Computed values

[r2SCAN+D3(BJ)-ATM] Y-Zr-Zn compound YZrZn2 (Fm-3m): N(E) within ~0.2 eV of EF = 0.940 states/eV per atom, ⟨vF⟩ = 2.586 10⁵ m/s